formula & space group & case & theory & remark & result \\
\hline
Ni2Al3 & P-3m1, #164 & F at a vacancy of Ni near Ni on Al's site, substituting one 2d Al atom & DFT-r2SCAN & not checked against measurements & formation energy relative to that of off-center F on Al's site, at the 2d Al site -0.43 eV \\
gaseous SrI & - & name: strontium monoiodide & binary-encounter-Bethe (BEB) theory on Hartree-Fock orbitals with an ωB97M-V threshold & this method missed its lab check & maximum total EI cross section 12.0 Å² \\
amorphous ternary oxide containing gallium and zinc in a mole ratio of 1 to 5 & - & Zn atom (bonded to 4 O at 1.95 to 1.99 Å), defect-free quenched configuration #3 & DFT-r2SCAN & such values missed their lab check; a learned potential made the glass & ⁶⁷Zn quadrupole coupling C_Q (eQV_zz/h) 7.2 MHz; quadrupolar asymmetry 0.74 \\
amorphous mixed oxide of indium, gallium and zinc in the atomic proportions 5:1:6 & - & Zn atom (bonded to 3 O; to 4 O without the defect; 2.88 Å from the defect) at an O vacancy (charge +2; the missing O was bonded to 1 In and 3 Zn; nearest metals Zn at 2.2 Å, In at 2.3 Å, Zn at 2.3 Å, Zn at 2.9 Å and Zn at 3.7 Å) & DFT-r2SCAN & such values missed their lab check; a learned potential made the glass; includes a lasting rearrangement of the glass & ⁶⁷Zn quadrupole coupling C_Q (eQV_zz/h) 55.1 MHz; quadrupolar asymmetry 0.47 \\
BP:Si (F-43m, [Si] = 1.3×10²¹ cm⁻³, 3.12% of the P sublattice) & - & periodically repeated neutral dopants, lattice constants fixed at the undoped r2SCAN values, no SOC & HSE06 on r2SCAN geometries & not checked against measurements & Fermi level position below the VBM in a rigid-band model of the undoped host with the same number of holes 0.357 eV; Fermi-level density of states N(EF) for the same number of holes in rigid host bands 5.8e+21 per eV per cm³ \\
In-As cleavage by aqueous acetic acid in an In(OH)2(H2O)-AsH2 cluster representing InAs & - & microsolvated by 3 extra waters, 1 mol/L etchant, metal binds the entering ligand first & LC-ωPBE-D3(BJ)/SMD//B3LYP-D4 & this method missed its lab check; includes the metal's uptake of water; the metal may hold too few waters & ΔG of the reactant complex vs. separated reactants (25 °C) -22.3 kJ/mol; Gibbs free energy of the first transition state (In-O bond formation) relative to the separated reactants at 25 °C -7.4 kJ/mol; TS3 free energy vs. free reactants (In-As bond rupture, 25 °C) 10.6 kJ/mol \\
HI* dissociation into H* and I* on CH2CHCH2-covered Ru(0001) (CH2CHCH2 coverage 2.9 nm⁻²) & - & surface cell area 1.02 nm² & harmonic transition-state theory on optB88-vdW//rev-vdW-DF2 & the same calculation in rev-vdW-DF2 missed its lab check on clean surfaces' barriers; any barrier to entering the layer is left out & log10(sr) at 300 °C, with sr the reactive sticking coefficient without blocking by the layer 0.0 \\
C-type scandium oxide & - & vacancy–F defect pair (Vac_{O}–F_{O}), q = -1 & DFT-r2SCAN & such values missed their lab check & O 1s XPS binding energy shift from the pristine host (initial-state approximation, one atom 2.0 Å away from the defect center) -0.08 eV; initial-state ΔEB(O 1s), defective minus perfect crystal, for a single atom 3.1 Å from the defect centre (lower signed value of 2 site types there) -0.15 eV; initial-state chemical shift of the oxygen 1s binding energy, referenced to the perfect lattice, for the atom with the higher value of 2 distinct kinds lying 3.1 Å from the centre of the defect -0.03 eV; O 1s XPS binding energy shift from the pristine host (initial-state approximation, one atom 3.2 Å away from the defect center) -0.15 eV; O 1s XPS binding energy shift from the pristine host (initial-state approximation, one atom 3.3 Å away from the defect center) -0.05 eV; O 1s XPS binding energy shift from the pristine host (initial-state approximation, one atom 3.8 Å away from the defect center) -0.02 eV \\
MeOH adsorbed on GaN(10-10), with one F on each top Ga and one H on each top N & - & intact molecule, surface coverage 1.01 nm^-2 & ωB97M-V//r2SCAN+rVV10 & not checked against measurements & ΔE_ads (negative means binding) -0.83 eV \\
4H-SiC (11-20), clean & - & C atom (bonded to O and 2 C, and to C of the surface; one of 2 alike) of intact adsorbed acetylacetone (enol), adsorbed at a surface density of 0.93 × 10¹⁴ per cm² & HSE06 ΔSCF on r2SCAN+rVV10 geometries & not checked against measurements; at best metastable, as a reacted form is lower & core-level C 1s binding-energy shift relative to C bonded to O and 2 C in gaseous Hacac, C-O 1.25 Å, C-C 1.43 to 1.50 Å -1.12 eV \\
pristine Al(110) after an uptake of 13.3 F atoms nm⁻² & - & recoil ejection of F from the surface, outward normal impulse on an outermost fluorine atom bound to 1 surface aluminum atom, recoil energy 9.392 eV, one trajectory in a 0.90 nm² simulation cell at 0 K & r2SCAN molecular dynamics & - & outward z-displacement of F at time 5.65 fs 0.54 Å; outward z-displacement of F at time 11.98 fs 1.07 Å; outward z-displacement of F at time 18.04 fs 1.50 Å; outward z-displacement of F at time 26.5 fs 2.01 Å; outward z-displacement of F at time 36.17 fs 2.51 Å; outward z-displacement of F at time 48.54 fs 3.08 Å \\
hydroxylated anatase TiO2(001) slab with 4.7 terminally bound OH per nm² of surface & - & Br atom (bonded to Hf, and to Ti of the surface; one of 4 alike) of intact adsorbed HfBr4, adsorbed at a surface density of 0.78 × 10¹⁴ per cm² & r2SCAN ΔSCF on r2SCAN+rVV10 geometries & not checked against measurements; the real surface's full reconstruction is left out & Br 3d5/2 binding energy shift relative to Br bonded to Hf in gas-phase HfBr4 -2.06 eV; initial-state term of ΔEB(Br 3d5/2) relative to Br attached to Hf in HfBr4 gas -0.63 eV; screening contribution to the Br 3d5/2 binding energy shift with respect to Br bound to Hf in gaseous HfBr4 -1.43 eV \\
reaction SiH3CH3* → CH3* + SiH3* on Co/Si-terminated CoSi(100) precovered with 1.9 (EtCp) per nm² & - & surface cell area 1.56 nm² & harmonic transition-state theory on r2SCAN+rVV10//rev-vdW-DF2 & the same calculation in rev-vdW-DF2 missed its lab check on clean surfaces' barriers; the slab's lower magnetic state isn't used & log10(k_rev/s⁻¹) at 300 °C, per site at unit coverages 1.9; log10(sr) at 300 °C, with sr the reactive sticking coefficient without blocking by the layer -1.5 \\
Ta5N6 & P63/mcm & interstitial Sb & RPBE on r2SCAN geometries & not checked against measurements; it pushes an atom of Ta off its site & solution energy of Sb relative to bulk Sb 7.09 eV \\
quartz (silica) & P3221, #154 & Na–B defect pair (Na_{i}–B_{Si}), charge +1, spin 1/2, about C1 symmetry, nucleus: O with 1 Si at 1.67 Å and 1 Na at 2.26 Å, with the most spin & DFT-HSE06 & not fully relaxed & site-projected net spin of p character (PAW sphere) 0.710 electrons \\
InGaZnO4 (amorphous, low density, 5.53 g/cm³) & - & O atom (neighbours Ga at 1.81 Å (which has 4 O), Zn at 1.88 Å (4 O), Zn at 1.95 Å (4 O)), sample 6, generated by quenching, no defect introduced, smeared by 1 eV, energy axis anchored to the peak position measured for ZnO & r2SCAN with a full core hole & not checked against measurements; a learned potential made the glass & peak photoabsorption cross section in the single-peaked O K-edge spectrum 1.15 Mb \\
MgO & Fm-3m & Na on Mg's site next to interstitial H, charge 0, Cs symmetry, local vibrational mode: the 2nd highest of 3, a bend or wag of H across its bond to O & DFT-r2SCAN & - & H→D isotope shift of the defect's harmonic vibrational frequency -315.9 cm⁻¹; H/D wavenumber ratio in the harmonic approximation on deuteration of the defect 1.368 \\
amorphous mixed oxide of indium, gallium and zinc in the atomic proportions 4:1:1 & - & O atom (bonded to 2 In and 1 Ga; 2.70 Å from the defect) at an O vacancy with one H 2.5 Å away (charge -1; as H on metal; the missing O was bonded to 4 In; the metals nearest to the vacant site are In at 1.9 Å, In at 2.0 Å, In at 2.0 Å, In at 2.4 Å and In at 3.7 Å) & LAK on r2SCAN geometries & such values missed their lab check; a learned potential made the glass; the structure isn't a minimum in HSE06; it may ionize in a larger cell; metals trap two of the electrons, and in HSE06 such forms are almost never as stable as charge +1; includes a lasting rearrangement of the glass & ¹⁷O quadrupole coupling C_Q (eQV_zz/h) 5.73 MHz \\
the gas-phase protolysis MoO2I2 + CH3CH(CH3)OH → MoO2(CH3CH(CH3)O)I + HI & - & - & PW6B95-D3(BJ)//ωB97X-D3(BJ) & the same calculation in ωB97M-V missed its lab check on activation energies & activation enthalpy at 298 K relative to the separated reactants on the singlet surface 33.8 kJ/mol \\
Ga vacancy near the pseudomorphic Al0.5Ga0.5N/GaN(0001) interface & - & distance 4.1 Å into the Al0.5Ga0.5N from interface 1, Ga-face GaN(0001) against Al0.5Ga0.5N, site coordinated by 4 N & DFT-HSE06 & one site in one model; the defect moves or rebonds away from this site; this method missed its lab check & thermodynamic charge transition level ε(+3/0) referenced to the GaN valence band maximum 0.68 eV; trap level (+3/0) below EC of GaN 2.53 eV; thermodynamic charge transition level ε(+3/0) referenced to the Al0.5Ga0.5N valence band maximum 0.95 eV; trap level (+3/0) below EC of Al0.5Ga0.5N 3.19 eV \\
bare (110)-oriented Mo & - & band of the symmetric C-H stretch of CH2 bonded to C and three Mo (one mode per cell) at the reacting site before the step Et* → CH2=CH2* + H* (earlier: Et is adsorbed alone), cell area 1.1 nm² & DFT-PBEsol & - & average bond length for the stretching mode 1.145 Å \\
aqueous cleavage of the Ge-Ge bond of Ge(OGeH3)(GeH3)2-GeH3 (a cluster model of germanium under its native oxide) by HF2⁻ & - & 3 more waters included explicitly, 1 mol dm⁻³ etchant, proceeds directly with no adduct & PBE0-D3(BJ)/SMD//B3LYP-D4 & this method missed its lab check; ωB97M-V's barriers for Ge and SiGe are far above those from measured etch rates & Gibbs energy of activation at 25 °C taken as the largest increase from the reactants or any preceding minimum 128.2 kJ/mol; lg(k/s⁻¹) per bond from Eyring theory at 25 °C and c(etchant) = 1 mol/L -9.7 \\
aqueous cleavage of the Si-H bond in SiH(NH2)2-H (cluster model of H-rich nitride or polysilazane) by HF2⁻ & - & second alternative to the lowest reaction path found, via an associative mechanism, 3 extra explicit waters, c(etchant) = 1 mol/L & PBE0-D3(BJ)/SMD//B3LYP-D4 & this method missed its lab check & Gibbs energy of activation at 25 °C taken as the largest increase from the reactants or any preceding minimum 96.8 kJ/mol \\
N on Si's site with added H near the interface of nitrided SiO2 on 4H-SiC(11-20) & - & 2.3 Å into the 4H-SiC from interface 1 & DFT-HSE06 & one site in one model; one charge is only metastable; the passivant doesn't stay bonded at the defect; includes a wider rearrangement of the stack; this method missed its lab check & defect level (0/-1) above EV of 4H-SiC 5.84 eV; defect level (0/-2) above EV of 4H-SiC 4.36 eV \\